Calculated properties

revPBE run on tetragonal Ti₂NbN₃ (space group I4/mmm, tetragonal), (001)-oriented surface, film thickness 19.4 Å finished: electronic density of states near the Fermi level (within about 0.2 eV) = 0.449 states/eV per atom
PW91 run on cubic Be₂Li (space group Fd3̄m, cubic), neutral missing Be atom, 48 atoms per supercell finished: electronic density of states near the Fermi level (within about 0.4 eV) = 0.271 states/eV per atom
GGA-PBE run on cubic VCoSi (space group F4̄3m, cubic), neutral missing Co atom, 24 atoms per supercell finished: average outward movement of the atoms coordinating the defect site = -0.080 angstrom, largest host-atom relaxation distance = 0.200 angstrom
GGA-PBE run on Ta2NbWC4 (space group P3m1) finished: electronic density of states near the Fermi level (within about 0.4 eV) = 0.252 states/eV per atom